Compound, Method, Remark, "Standard deviation of the minimum single-jump activation energy across sites (H hopping among metals, charge +1) [eV]", "Standard deviation over sites of the lowest single-hop barrier, charge +1, from H on metal to a hydroxyl [eV]"
an O vacancy holding one H in amorphous InGaZnO4 (cooled at 3 K/ps), r2SCAN, a learned potential made the glass; not checked against measurements; in r2SCAN it would probably ionise first at some sites, 0.71, 0.26